We ran PET-OMat-S (machine-learned potential) on rhombohedral FeCo2Pt4 (#166) (remark: without LO-TO splitting) and found that its highest-frequency Γ mode without LO–TO splitting is 245 cm-1.

When orthorhombic KLaCrO3 (#44) is calculated with MACE-MPA-0 (machine-learned potential) (remark: not the ground state; without LO-TO splitting), the highest-frequency Γ mode without LO–TO splitting is 505 cm-1.

When trigonal In2PAs (#156) is calculated with PET-OMAD-S (machine-learned potential) (remark: without LO-TO splitting), the highest-frequency Γ mode without LO–TO splitting is 297 cm-1.

When orthorhombic Ga4SnSiO10 (#38) (at the lattice parameters of Al4SnSiO10) is calculated with SevenNet-0+D3(BJ) (machine-learned potential) (remark: without LO-TO splitting), the highest-frequency Γ mode without LO–TO splitting is 953 cm-1.

When a sheet of WS2 (+1.5% biaxial strain in its plane) is calculated with GFN1-xTB (tight binding) (remark: without LO-TO splitting), the highest-frequency Γ mode without LO–TO splitting is 440 cm-1.

When hexagonal HfN (hafnium nitride) (#194) (at 15 GPa) is calculated with GGA-PBE (remark: without LO-TO splitting), the highest-frequency Γ mode without LO–TO splitting is 697 cm-1.

We ran PET-OMat-S (machine-learned potential) on hexagonal NbAl (#187) (remark: without LO-TO splitting) and found that its highest-frequency Γ mode without LO–TO splitting is 367 cm-1.

When cubic W3Tc (#223) is calculated with MACE-MPA-0 (machine-learned potential) (remark: without LO-TO splitting), the highest-frequency Γ mode without LO–TO splitting is 209 cm-1.